First-principles data

formula, space group, case, functional, remark, result
Sn2SiF8, C2/m, -, r2SCAN+rVV10, has imaginary modes; without LO-TO splitting, ω_max(Γ) 712 1/cm
titanium sulfide (TiS3), P21/m, -, r2SCAN+rVV10, -, rms atomic displacement of titanium per Cartesian direction at 0 K 0.042 Å; rms atomic displacement of sulfur per Cartesian direction at 0 K 0.052 Å
inverse spinel NiAl2O4, Imma, Ni 2p3/2 XPS peak, r2SCAN+U, -, VBM-referenced binding energy (BE) 856.20 eV
Mg6Ge2Si, Immm, -, r2SCAN + SOC, "The undoped crystal's own electrons and holes change the coefficient by 10 μV/K or more up to 10¹⁹ per cm³ at 600 K and up to 10²⁰ at 900 K, and the second set's often at heavier doping and lower temperature too. Those values, of which some even have their sign reversed, hang on the gap, and on giving electrons and holes the same relaxation time. r2SCAN usually makes a gap too narrow. HSE06 gives these bands a gap of 0.47 eV", intrinsic thermopower at 300 K -165 μV K⁻¹; intrinsic thermopower at 600 K -66 μV K⁻¹; intrinsic thermopower at 900 K -38 μV K⁻¹